DFT results

DFT-r2SCAN gives YOs3O9 [P21/m] a conduction-band density-of-states effective mass of 2.1 m₀, a 300 K effective density of conduction-band states N$_C$ of 7.8e+19 per cm³, a spacing of the two lowest conduction bands in the spin channel of the CBM of 0.00 eV, a m$_h$ of 3.5 m₀, a hole DOS mass m$_{dh}$ of 8.2 m₀ and a VB effective density of states at room temperature of 5.9e+20 per cm³.

DFT-r2SCAN gives Y4S3 [C2/m] a bulk modulus K of 82 GPa.